Within GGA-PBEsol, the (100) face of PdCoGe2 (P21) (film thickness 4.8 Å) is found to have a γ_surf of 1.02 J m⁻². Within r²SCAN, the (11-20) face of PbTh (R-3m) (film thickness 5.2 Å) is found to have a computed E_g of 0.00 eV. The (100) face of Ag3Mg (I4/mmm) (film thickness 4.1 Å) was studied in revPBE+D3(BJ), where its work function φ equals 4.02 eV. Within GGA-PBE, the (11-20) face of Ga2NP (P3m1) (film thickness 5.3 Å) is found to have a γ_surf of 0.54 J m⁻². NbRuCoAl (P4mm) was studied in GGA-PBEsol, where its enthalpy of formation equals -0.43 eV per atom. AlGa3Sb2As2 (Fmm2) was studied in PET-OMat-S (machine-learned potential), where its G_VRH equals 33.19 GPa, its VRH Young's modulus equals 82.18 GPa, its highest zone-center phonon frequency of the computed cell equals 315.7 cm⁻¹, its enthalpy of mixing ΔH_mix from the P-4m2 end members Al2SbAs and Ga2SbAs equals 1.141 meV per atom, its Voigt-Reuss-Hill Poisson ratio ν_VRH equals 0.238 and its theoretical Vickers hardness (H_v, empirical model) equals 5.011 GPa. Within MACE-MPA-0 (machine-learned potential), SnGe3S2Se2 (Pm) (remark: doubtful: it includes the strain energy of another functional's geometry) is found to have an enthalpy of formation of -0.29 eV per atom. ScInGaAlO6 (R3) was studied in SevenNet-l3i5 (machine-learned potential), where its atomic volume equals 10.9 Å3/atom. Within GGA-PBE, O_N in zinc blende gallium mononitride (substituted fraction x = 1/16) is found to have a lattice parameter along the a axis of 4.570 Å, a ⟨d⟩ from the doped site to its 4 NNs of 2.058 Å and a relative change in volume per atom of 1.389 %. Al3Cu (P-3m1) was studied in GGA-PBEsol, where its lattice parameter along the a axis equals 2.788 Å, its c-axis lattice parameter equals 8.811 Å, its volumetric mass density equals 4.045 g/cm3, its mean distance to the closest neighbouring atom equals 2.647 Å and its shortest interatomic distance equals 2.600 Å. Pd2TeSeS2 (Pc) was studied in LDA (remark: doubtful: it includes the strain energy of another functional's geometry), where its enthalpy of mixing ΔH_mix from the Pca21 end members PdSeS and PdTeS equals 10.48 meV per atom. ordered ZnS0.5Se0.5 (P-4m2) was studied in r²SCAN, where its lattice parameter along the a axis equals 3.911 Å and its c-axis lattice parameter equals 11.03 Å. Sc_Al in AlGaAg2O4 (P-3m1) (substituted fraction x = 1/4) was studied in PET-OMat-S (machine-learned potential), where its substitutional energy equals -0.93 eV. The (111) face of antifluorite sodium monosulfide (Fm-3m) (film thickness 3.8 Å) was studied in LAK, where its E_vac − E_CBM equals 1.51 eV. A two-dimensional (2D) nanosheet of ordered In0.5Ga0.5Se (P63mc) (layer count 3) was studied in PBE+D3(BJ) (remark: doubtful), where its E_vac − E_CBM equals 4.35 eV. O_Br in Sr2BN2Br (R-3m) (substituted fraction x = 1/4) was studied in MACE-MPA-0 (machine-learned potential), where its substitutional energy equals 0.50 eV.